Compound	Space group	Method	Result
MnGeS3	Cmcm	HSE06	calculated band gap 0.00 eV
Ti8Ru3Ag	P4/mmm	WC	volume 15.4 Å³ per atom